| formula | case | functional | remark | result |
|---|---|---|---|---|
| α-cristobalite SiO2(101) with 4.9 single silanols per nm² | reaction Zn-O-H* + TiCl4 → Zn-O-TiCl3* + HCl (next cycle's ligand exchange; following O-H* + ZnMe2 → O-ZnMe* + CH4 and then O-ZnMe* + H2O → O-Zn(OH)* + CH4; the grafted Zn is bonded to one O and one OH of the surface), 1.63 nm² cell | r2SCAN+rVV10 | - | highest occupied level of the slab (before the step, relative to vacuum) -7.45 eV; lowest unoccupied level of the slab (before the step, relative to vacuum) -1.85 eV |
| β-Si3N4(0001) terminated with 6.0 NH2 and 6.0 NH groups per nm² | reaction N-Si(SiCl3)(NH2)2* + NH3 → N-Si(NH2)3* + SiHCl3 (co-reactant's ligand exchange; following N-H* + Si2Cl6 → N-Si(SiCl3)Cl2* + HCl and then N-Si(SiCl3)Cl2* + NH3 → N-Si(SiCl3)Cl(NH2)* + HCl and then N-Si(SiCl3)Cl(NH2)* + NH3 → N-Si(SiCl3)(NH2)2* + HCl; the grafted Si is bonded to one NH of the surface; SiCl3 = trichlorosilyl), 1.50 nm² cell | r2SCAN+rVV10 | - | highest occupied level of the slab (before the step, relative to vacuum) -4.96 eV; lowest unoccupied level of the slab (before the step, relative to vacuum) -1.11 eV; highest occupied level of the slab (after the step, with any gaseous product gone, relative to vacuum) -4.38 eV; lowest unoccupied level of the slab (after the step, with any gaseous product gone, relative to vacuum) -0.70 eV |
| Si(110) with a single hydrogen atom chemisorbed on each first-layer silicon atom | etch step (*Si)(*SiH)2Si(NH2) + H2O(g) → (*Si)(*SiH)Si(NH2)(OH) + *SiH2 (H2O breaking the Si-Si chain bond), 1.25 nm² cell | r2SCAN+rVV10 | its k-points omit Γ, so the gap may be too wide | highest occupied level of the slab (before the step, relative to vacuum) -5.25 eV; lowest unoccupied level of the slab (before the step, relative to vacuum) -3.18 eV |